Computed values

DFT-LDA run on tetragonal ZrSc2Zn in No. 123 finished: DOS near EF (about ±0.2 eV) = 1.136 states/eV per atom, average Fermi velocity = 2.165 10⁵ m/s
HSE run on AgZr2Sn in I4/mmm finished: DOS near EF (about ±0.2 eV) = 0.667 states/eV per atom, average Fermi velocity = 4.080 10⁵ m/s
MN15-L run on tetragonal CrBa2O4 in No. 139, cell parameters taken from Ba2MoO4 finished: DOS near EF (about ±0.2 eV) = 0.579 states/eV per atom, spin polarization around the Fermi energy = 100 %, largest atomic spin magnetic moment = 2.429 μB
r2SCAN+rVV10 run on hexagonal Zr4C2SbP in No. 187 finished: DOS near EF (about ±0.2 eV) = 0.472 states/eV per atom
vdW-DF3-opt1 run on tetragonal GaIr2Sr2Ge in No. 99 finished: DOS near EF (about ±0.2 eV) = 0.525 states/eV per atom
GGA-PBEsol run on rhombohedral Hf2CAl in No. 160 finished: DOS near EF (about ±0.2 eV) = 0.299 states/eV per atom, average Fermi velocity = 5.241 10⁵ m/s, G_Hill = 105.0 GPa, VRH Young's modulus = 252.6 GPa, stiffness matrix element C11 = 296.0 GPa, stiffness matrix element C12 = 72.27 GPa
r²SCAN run on Gd3ScC in Pm-3m, on the lattice of Gd3ScO finished: DOS near EF (about ±0.2 eV) = 0.991 states/eV per atom, spin polarization around the Fermi energy = 35.00 %, largest atomic spin magnetic moment = 7.169 μB
DFT-LDA run on hexagonal Ti2S in No. 194 finished: DOS near EF (about ±0.2 eV) = 0.677 states/eV per atom